Calculated properties

1. subsurface N interstitial in W(110), the most weakly bound atom of an adsorbed layer of 10.5 N atoms/nm² (6 per cell), with the others left on the surface, most stable site 2.15 to 4.3 Å deep: RPBE on rescaled rev-vdW-DF2 geometries (remark: the same calculation in rev-vdW-DF2 missed its lab check on pure metals) energy referenced to nitrogen adsorbed on the surface 1.61 eV